Calculations on MgCu2-type BaRh2 with r2SCAN meta-GGA yield a density of 9.39 g/cm³, a cohesive energy of 4.46 eV/atom and a states at Fermi level of 0.805 per eV per atom.